## Cu5In [R32, #155]
PET-MAD-S 1.6 (machine-learned potential) results
formation energy: 0.04 eV/atom